{"compound": "a Si dangling bond (backed by two N and one O) near the interface of Si4O5N2 on Si(001)", "system": "1.9 Å into the amorphous Si4O5N2 from interface 1, total charge 0, reaction: Si• + NH3 → Si-NH2 + H", "method": "DFT (r2SCAN)", "remark": "one path at one site in one model; the bonds that change differ from those named; the released atom ends up bonded, not free; not checked against measurements", "apparent activation energy relative to the separated neutral dangling bond and gas-phase NH3 [eV]": 0.16, "final-state energy, E_FS, with the bare neutral dangling bond and NH3 in the gas phase as the energy zero [eV]": -1.02}
{"compound": "Si dangling bond with two Si and one O back bonds near the interface of Si(001) with a HfO2/SiO2 stack", "system": "0.6 Å into the Si from interface 1, the upper (001) face of Si against SiO2, total charge 0, reaction: Si• + NH3 → Si-NH2 + H", "method": "HISS", "remark": "one path at one site in one model; the bonds that change differ from those named; the released atom ends up bonded, not free; may include a change elsewhere in the stack; not checked against measurements", "apparent activation energy relative to the separated neutral dangling bond and gas-phase NH3 [eV]": 0.76}
{"compound": "Ga dangling bond back-bonded to three N atoms near the Al2O3/Al0.25Ga0.75N(0001) interface", "system": "0.9 Å into the Al0.25Ga0.75N from interface 1, the Ga face, (0001), of Al0.25Ga0.75N against Al2O3, total charge 0, reaction: Ga• + NH3 → Ga-NH2 + H", "method": "hybrid DFT (HSE06)", "remark": "one path at one site in one model; the released atom ends up bonded, not free; not checked against measurements", "apparent activation energy relative to the separated neutral dangling bond and gas-phase NH3 [eV]": 2.38, "final-state energy, E_FS, with the bare neutral dangling bond and NH3 in the gas phase as the energy zero [eV]": 1.98}
{"compound": "Si dangling bond (three O back bonds) near the interface of SiO2 with the polar faces of 4H-SiC", "system": "4.6 Å into the amorphous SiO2 from interface 1, the Si face, (0001), of 4H-SiC against SiO2, total charge 0, reaction: Si• + NH3 → Si-NH2 + H", "method": "RPBE", "remark": "one path at one site in one model; the bonds that change differ from those named; not checked against measurements", "apparent activation energy relative to the separated neutral dangling bond and gas-phase NH3 [eV]": 0.94, "final-state energy, E_FS, with the bare neutral dangling bond and NH3 in the gas phase as the energy zero [eV]": 0.63}
{"compound": "Si dangling bond with two Si and one O back bonds near the Si(001)/Al2O3 interface", "system": "0.6 Å into the Si from interface 1, the upper (001) face of Si against Al2O3, total charge 0, reaction: Si• + NH3 → Si-NH2 + H", "method": "hybrid DFT (HSE06)", "remark": "one path at one site in one model; the bonds that change differ from those named; the released atom ends up bonded, not free; not checked against measurements", "apparent activation energy relative to the separated neutral dangling bond and gas-phase NH3 [eV]": 0.73, "final-state energy, E_FS, with the bare neutral dangling bond and NH3 in the gas phase as the energy zero [eV]": 0.47}
{"compound": "SiO2 on Si(110)", "system": "Si dangling bond (backed by three Si, a centre of the Pb family) near the interface, 0.9 Å into the Si from interface 1, total charge 0, reaction: Si• + NH3 → Si-NH2 + H", "method": "RPBE", "remark": "one path at one site in one model; the released atom ends up bonded, not free; an end point may not be fully relaxed; more than one step, with one saddle converged; not checked against measurements", "apparent activation energy relative to the separated neutral dangling bond and gas-phase NH3 [eV]": 1.58}
{"compound": "a Si dangling bond (backed by two Si and one O) near the interface of HfO2 on Si(001)", "system": "0.6 Å into the Si from interface 2, the lower (001) face of Si against HfO2, total charge 0, reaction: Si• + NH3 → Si-NH2 + H", "method": "HISS", "remark": "one path at one site in one model; the bonds that change differ from those named; the released atom ends up bonded, not free; not checked against measurements", "apparent activation energy relative to the separated neutral dangling bond and gas-phase NH3 [eV]": 0.61, "final-state energy, E_FS, with the bare neutral dangling bond and NH3 in the gas phase as the energy zero [eV]": -0.07}
{"compound": "SiO2 on fully strained Si0.75Ge0.25(001) (a_∥ = a_Si)", "system": "Si dangling bond (backed by two Si and one Ge, a centre of the Pb family) near the interface, 0.9 Å into the Si0.75Ge0.25 from interface 1, total charge 0, reaction: Si• + NH3 → Si-NH2 + H", "method": "hybrid DFT (HSE06)", "remark": "one path at one site in one model; the bonds that change differ from those named; the released atom ends up bonded, not free; may include a change elsewhere in the stack; not checked against measurements", "apparent activation energy relative to the separated neutral dangling bond and gas-phase NH3 [eV]": 0.86}